Q: What does HSE give for the Sn_Te defect in Ga2S2Te [I4_1md] (on 1 of 6 sublattice sites) (remark: doubtful)?
A: The calculated widest DOS gap near the Fermi level E_F is 1.198 eV.

Task: estimate the GGA-PBEsol result for the Br_Se defect (site 2 of 3) in Pb6Se5Te [Pmmm] (on 1 of 20 sublattice sites) (remark: doubtful: the k-mesh, or the interpolation on it, may be too coarse).
Answer: substitutional energy -0.56 eV

Q: What does GGA-PBEsol give for the neutral Mg_Mo defect in MgMoF5 [C2/c] (supercell size: 28 atoms, reference: pure elements) (remark: not the ground state)?
A: The defect formation energy is -5.42 eV.

Q: What does HISS+SOC give for the (010) surface of W2Ga2Al7 [C2/m] (4.1-Å-thick slab)?
A: The calculated electronic band gap is 0.00 eV.

Task: estimate the r²SCAN result for the neutral V_Cr defect in WCr2PtN [P4/mmm] (supercell size: 40 atoms, reference: pure elements).
Answer: defect formation energy 0.57 eV

Q: What does HISS+SOC give for Ni substituting for Zn in VZn3Ga3 [R-3m] (1 in 12)?
A: The DOS within ~0.4 eV of E_F is 0.186 states/eV per atom.

Q: What does r²SCAN give for the neutral v_V defect (next to 4 Ru and 4 V) in TaV2Ru [F-43m] (32-site supercell)?
A: The DOS within ~0.4 eV of E_F is 0.899 states/eV per atom.

Q: What does HLE16 give for the (001) surface of SnZnO2 [P-1] (22.2-Å-thick slab)?
A: The calculated lowest direct bandgap is 2.616 eV.

Task: estimate the TM result for the Nb_Zr defect in ZrAu2Al [Fm-3m] (on 1 of 8 sublattice sites) (remark: doubtful: it includes the strain energy of another functional's geometry).
Answer: substitutional energy 1.83 eV

Q: What does MS1 give for Zr4RuAlC2 [P-6m2] (remark: doubtful: it includes the strain energy of another functional's geometry)?
A: The heat of formation is -0.60 eV/atom.

Q: What does r2SCAN+SOC give for the (110) surface of ScBiSe [P4/nmm] (8.1 Å film) (remark: doubtful: it includes the strain energy of another functional's geometry)?
A: The surface energy is 0.40 J m-2.

Q: What does r2SCAN+D3(BJ)-ATM give for Rb2VCl4Br2 [I4/mmm]?
A: The net magnetization is 0.11 μB/atom.

Task: estimate the MVS result for a (001)-oriented slab of Sr3AgIn (approximately 11 Å in thickness, {110}-oriented in the parent tetragonal frame, thallium in place of the outermost indium).
Answer: electron work function 2.94 eV

Q: What does GGA-PBEsol give for a neutral Si-on-Sb antisite (site 1 of 2) in La8SiSb5 [I-4] (28-atom cell, from the pure elements)?
A: The defect formation energy is 1.22 eV.

Task: estimate the AM05 result for MgZn2O3 [P-3m1] (remark: doubtful: it includes the strain energy of another functional's geometry).
Answer: heat of formation -1.87 eV/atom

Q: What does MACE-MPA-0 (machine-learned potential) give for the Re_Cr defect in Cr2GaC MAX phase (on 1 of 16 sublattice sites)?
A: The substitutional energy is 0.37 eV.

Task: estimate the HSE result for ordered WTe0.75S1.25 [Cm] (remark: doubtful: it includes the strain energy of another functional's geometry).
Answer: heat of formation -0.58 eV/atom

Task: estimate the GGA-PBEsol result for the Nb_Al defect in tau-MnAl (12.5% Nb doping).
Answer: DOS within ~0.4 eV of E_F 0.871 states/eV per atom, spin polarisation near the Fermi level -72.77 %, total magnetic moment per cell 12.93 μB and maximum atom-resolved spin moment 1.688 μB

Q: What does DFT-LDA give for MnIrCoAl [F-43m]?
A: The DOS within ~0.2 eV of E_F is 0.548 states/eV per atom, the average v_F is 1.556 10⁵ m/s, the spin polarisation near the Fermi level is 94.57 % and the maximum atom-resolved spin moment is 2.808 μB.

Q: What does r²SCAN give for the Mg_Li defect (next to 3 Bi) in Li2Ba2SbBi [P-6m2] (on 1 of 8 sublattice sites)?
A: The lattice parameter a is 4.968 angstrom, the c lattice constant is 9.273 angstrom, the average bond length at the dopant site (3 nearest neighbors) is 2.899 angstrom and the relative change in mean atomic volume is 0.516 %.

Task: estimate the r2SCAN+rVV10 result for a two-dimensional (2D) nanosheet of Sn2Se3 [P-3m1] (1 layer thick) (remark: doubtful: it includes the strain energy of another functional's geometry).
Answer: heat of formation -0.38 eV/atom

Q: What does rVV10 give for Zr3SeTe5 [P3m1]?
A: The DOS within ~0.4 eV of E_F is 0.314 states/eV per atom.

Q: What does WC give for the (110) surface of Ag2MnCr2S6 [C2/m] (10.1-Å-thick slab) (remark: doubtful: it includes the strain energy of another functional's geometry)?
A: The surface energy is 0.76 J m-2.

Q: What does HSE06+D3 give for a two-dimensional (2D) nanosheet of SnPt3S8 [P2/m] (1 layer thick)?
A: The ionisation energy is 6.79 eV.